Calculated properties

Q: What does LDA+SOC give for MgPt2In in P4/mmm?
A: The density of states within about 0.2 eV of the Fermi level is 0.282 states/eV per atom.